| Compound | Space group | Functional | Remark | Result |
|---|---|---|---|---|
| ScNbGe | P4/nmm | HSE | doubtful: it includes the strain energy of another functional's geometry | formation energy from the elements -0.7 eV per atom |
| ordered Cs0.5K0.5AlTe2 | C2 | r²SCAN | - | ρ 3.817 g/cm3; average nearest-neighbor distance ⟨dNN⟩ 2.934 Å; lattice parameter a 8.384 Å; unit-cell parameter b 12.93 Å; unit-cell edge length c 6.548 Å; β (conventional cell) 115.6 deg |